| Compound | Space group | Functional | Result |
|---|---|---|---|
| TiSiO4 | Cmmm | DFT (PBE) | hole conductivity effective mass (directional harmonic mean) 1.924 m0; Hill-averaged shear modulus G_H 143.9 GPa; modulus of elasticity (Hill average) 358.9 GPa; Poisson's ratio (Hill) 0.247; aggregate compressional wave velocity V_P 10.18 km s⁻¹ |
| Al5NbTiW | P4/mmm | PET-MAD-S 1.6 (machine-learned potential) | compression modulus 128 GPa |